{"compound": "Cl/Si(100)-(2×1) with Cl-Si-Si-Cl dimers", "system": "etch step (*Si)2SnCl2 + HCl(g) → (*Si)SnCl3 + *SiH (HCl breaking the Sn-Si back bond; once the site has reacted with 1 Cl2; Sn in place of the reacting Si atom), simulation box with 1.18 nm² in-plane area", "method": "r2SCAN+rVV10", "remark": "includes the strain of a crowded layer", "newly formed Sn–Cl bond distance in the product state [Å]": 2.36, "newly formed Si–H bond distance in the product state [Å]": 1.49}